| formula | space group | case | method | remark | E_f [eV] |
|---|---|---|---|---|---|
| YAsTe | #129 | neutral vacancy on the As sublattice, pure-element reservoirs, 48-atom supercell | vdW-DF3-opt2 | doubtful: it includes the strain energy of another functional's geometry | 1.33 |
| TiZrBa2O6 | #99 | neutral vacancy on the Ba sublattice, pure-element reservoirs, 30-atom supercell | DFT-r2SCAN | - | 9.77 |
| GaCu2BaS4 | #121 | neutral Ga antisite on the S site, pure-element reservoirs, 32-atom supercell | DFT-HSE06 | doubtful: it includes the strain energy of another functional's geometry | 0.81 |
| AuNiCa2N | #123 | neutral vacancy on the Ca sublattice, pure-element reservoirs, 30-atom supercell | PET-OMat-S (machine-learned potential) | - | 2.56 |